Compound & Symmetry & Functional & Result \\
\hline
LiAgCu2Cl4 & I-42m & r2SCAN & volume per atom 21.1 Å^3/atom \\
Zn2PtBaGe & I4mm, No. 107 & r2SCAN & unscreened free-carrier plasma energy ħω_p 4.36 eV; minimum unscreened plasma energy over polarizations 4.03 eV; energy of the lowest plasmon mode 11.70 eV; solar absorptance at zero transmittance 42 %; luminous transmittance T_lum for a 10 nm thin film 20 %; hyperbolic spectral bandwidth Δ(ħω) 0.00 eV \\
TmAgSn & P63mc & r2SCAN & volume per atom 23.0 Å^3/atom \\
Y3P2Se & Immm, No. 71 & r2SCAN & unscreened plasma frequency 4.24 eV; rms band velocity at the Fermi level 7.93 ×10⁵ m/s; product of resistivity and mean free path 22.2 ×10⁻¹⁶ Ω m²; lowest Drude plasma frequency 4.04 eV; largest intraband plasma frequency 4.46 eV; resistivity–mean free path product along the best axis 20.8 ×10⁻¹⁶ Ω m² \\
TaTiC2 & R-3m, No. 166 & r2SCAN & Vzz(Ti) 0.52 ×10²¹ V/m²; electric field gradient asymmetry η at the titanium nucleus 0.00; magnitude of the Ti quadrupole coupling constant 3.11 MHz; highest nuclear quadrupole resonance frequency of titanium 0.666 MHz; Vzz(Ta) -2.01 ×10²¹ V/m²; electric field gradient asymmetry η at the tantalum nucleus 0.00 \\
Sn6CuLa2 & Amm2, No. 38 & r2SCAN & elastic stiffness constant C44 42.3 GPa; elastic stiffness constant C55 39.1 GPa; elastic stiffness constant C66 49.6 GPa \\
Mg2Sr & Imma, No. 74 & r2SCAN & Vzz(Sr) 2.18 ×10²¹ V/m²; electric field gradient asymmetry η at the strontium nucleus 0.67; magnitude of the Sr quadrupole coupling constant 16.1 MHz; highest nuclear quadrupole resonance frequency of strontium 2.58 MHz; Vzz(Mg) -0.45 ×10²¹ V/m²; electric field gradient asymmetry η at the magnesium nucleus 0.83 \\
Au6Mg12Ba & R-3m, No. 166 & r2SCAN & Bader volume averaged over Ba sites 33.3 Å3; Bader volume averaged over Mg sites 8.6 Å3; Bader volume averaged over Au sites 48.2 Å3 \\